Computed values

r2SCAN predicts that Ti4VRh3 (space group P4/mmm) has a Ti–Rh nearest-neighbor distance of 2.64 Å and a Ti–V nearest-neighbor distance of 2.68 Å.
r2SCAN+rVV10 predicts that Na2RuO6H6 (space group P-3, no. 147) has an O–H nearest-neighbor distance of 0.97 Å, a Ru–O nearest-neighbor distance of 2.01 Å and a Na–O nearest-neighbor distance of 2.31 Å.
r2SCAN gives Pd5CaB2 (space group Immm, no. 71) a Pd–B nearest-neighbor distance of 2.09 Å and a Ca–Pd nearest-neighbor distance of 3.03 Å.
r2SCAN gives Ni15TaGe4 (space group P4/mmm, no. 123) a Ni–Ge nearest-neighbor distance of 2.47 Å, a nearest-neighbour spacing d(Ni–Ni) of 2.50 Å and a Ta–Ni nearest-neighbor distance of 2.52 Å.
r2SCAN gives Al2InLa8 (space group Immm, no. 71) a nearest-neighbour spacing d(La–La) of 2.96 Å, a La–Al nearest-neighbor distance of 3.29 Å and a La–In nearest-neighbor distance of 3.43 Å.
r2SCAN gives Ni2Y3Ge3 (space group Cmcm, no. 63) a Ni–Ge nearest-neighbor distance of 2.40 Å and an Y–Ge nearest-neighbor distance of 2.94 Å.
r2SCAN+rVV10 gives AuGa4Se7 (space group Pmn21) a Ga–Se nearest-neighbor distance of 2.36 Å and an Au–Se nearest-neighbor distance of 2.46 Å.
r2SCAN+rVV10 gives Cu3Y7Te12 (space group P1, no. 1) a Cu–Te nearest-neighbor distance of 2.56 Å and an Y–Te nearest-neighbor distance of 3.02 Å.
r2SCAN gives Zr2SrN3 (space group Immm, no. 71) a Zr–N nearest-neighbor distance of 2.08 Å and a Sr–N nearest-neighbor distance of 2.88 Å.
r2SCAN+rVV10 gives C16H22F4I2N2 (space group P-1, no. 2) a H–N nearest-neighbor distance of 1.02 Å, a C–H nearest-neighbor distance of 1.09 Å, a C–F nearest-neighbor distance of 1.34 Å, a nearest-neighbour spacing d(C–C) of 1.38 Å and a C–I nearest-neighbor distance of 2.12 Å.
r2SCAN predicts that Rh5Hf4Ca (space group P4/mmm, no. 123) has a Hf–Rh nearest-neighbor distance of 2.68 Å and a Ca–Rh nearest-neighbor distance of 3.18 Å.
r2SCAN predicts that Ga2PdNiTi2Li2 (space group P-4m2, no. 115) has a Li–Ga nearest-neighbor distance of 2.55 Å, a Li–Ti nearest-neighbor distance of 2.55 Å, a Ti–Ni nearest-neighbor distance of 2.55 Å and a Pd–Ga nearest-neighbor distance of 2.62 Å.
r2SCAN predicts that Zn2Pt2CaBa (space group P-3m1, no. 164) has a Pt–Zn nearest-neighbor distance of 2.55 Å, a Ca–Zn nearest-neighbor distance of 3.07 Å and a Ba–Pt nearest-neighbor distance of 3.46 Å.
r2SCAN+U predicts that brown phase CuNd2BaO5 has a Cu–O nearest-neighbor distance of 1.93 Å, a Nd–O nearest-neighbor distance of 2.34 Å and a Ba–O nearest-neighbor distance of 2.92 Å.
r2SCAN predicts that SrSbO2I (space group Cmcm) has a Sb–O nearest-neighbor distance of 2.11 Å, a Sr–O nearest-neighbor distance of 2.55 Å and a Sr–I nearest-neighbor distance of 3.42 Å.
r2SCAN predicts that Mn2Na2SiSe6 (space group C2/m, no. 12) has a Si–Se nearest-neighbor distance of 2.44 Å, a Mn–Se nearest-neighbor distance of 2.58 Å and a Na–Se nearest-neighbor distance of 2.98 Å.